DFT results

LiAgAlInS4 (space group I-4) (+0.75% shear strain between [001] and [100]) was studied in r²SCAN (remark: doubtful), where its harmonic average of the effective mass of holes over crystal directions equals 1.577 m0.

Within r²SCAN, hexagonal UPtSb (space group P6₃/mmc, #194) (remark: doubtful) is found to have a ΔE_f of -0.6 eV/atom.

Within GGA-PBEsol, tetragonal Al₄NPAs₂ (space group P4̄m2, #115) is found to have an imaginary part of the refractive index at 193 nm of 2.654.

tetragonal LiMn₂Rh₃ (space group P4/mmm, #123) was studied in r²SCAN, where its magnetic moment per atom equals 1.3 μB per atom.

Within MACE-MPA-0 (machine-learned potential), PrMgPO (space group R-3m) is found to have a Hill shear modulus of 47.83 GPa, an E_VRH of 122.2 GPa, an elastic stiffness c11 of 138.3 GPa, an elastic stiffness c12 of 66.10 GPa, an elastic stiffness c13 of 57.94 GPa and an elastic stiffness c33 of 191.2 GPa.

Within GGA-PBEsol, hexagonal Pd₃Cd (space group P6₃/mmc, #194) is found to have a cell volume per atom of 16 Å3/atom.

tetragonal Cs₃Ag₂I (space group P4/mmm, #123) (uniaxially strained by -3% along [100]) was studied in r²SCAN, where its total energy per atom referenced to zero strain equals 2.134 meV atom⁻¹ and its uniaxial stress (+ tensile, − compressive) equals -0.468 GPa.

RhSbSe4 (space group C2/m) was studied in HSE06 (remark: doubtful: it includes the strain energy of another functional's geometry), where its ΔE_f equals -0.4 eV/atom.

Within GGA-PBEsol, MgIn2HfO6 (space group R-3) (-1.5% uniaxial strain along [1-100]) (remark: doubtful) is found to have a harmonic average of the effective mass of holes over crystal directions of 1.611 m0.

rhombohedral Zn₂Hf₇O₁₆ (space group R3̄, #148) was studied in r²SCAN, where its ΔE_f equals -3.5 eV/atom.

Within PET-OMat-S (machine-learned potential), Al4N3P (space group Amm2) is found to have a Hill shear modulus of 76.81 GPa, an E_VRH of 194.9 GPa, a ν_VRH of 0.269, an empirically estimated Vickers hardness of 11.60 GPa, a longitudinal wave velocity of the polycrystalline aggregate of 9.121 km/s and an aggregate shear-wave velocity V_S of 5.130 km/s.

Within WC, monoclinic Ta₂Au (space group C2/m, #12) is found to have a DOS within ~0.2 eV of E_F of 0.821 states/eV per atom.

hexagonal W₃VS₈ (space group P6̄m2, #187) (at the lattice parameters of W₃VSe₈) was studied in rev-vdW-DF2, where its DOS within ~0.4 eV of E_F equals 0.160 states/eV per atom, its electron spin polarization in an energy window around E_F equals -32.58 % and its maximum local spin moment equals 0.799 Bohr magnetons.

trigonal Zr₂Ni₄ZnAl (space group P3̄m1, #164) was studied in SevenNet-0 (machine-learned potential), where its Hill shear modulus equals 35.96 GPa, its E_VRH equals 100.0 GPa, its elastic stiffness c11 equals 194.8 GPa, its elastic stiffness c12 equals 131.1 GPa, its elastic stiffness c13 equals 122.2 GPa and its elastic stiffness c33 equals 231.8 GPa.

Within rev-vdW-DF2, orthorhombic In₃Al₂AsSb₄ (space group Imm2, #44) (remark: doubtful: it includes the strain energy of another functional's geometry) is found to have a ΔE_f of -0.1 eV/atom.

Within HSE06, CoAlSn (space group I4mm) is found to have a DOS within ~0.2 eV of E_F of 0.287 states/eV per atom and a mean Fermi speed of 7.569 10⁵ m/s.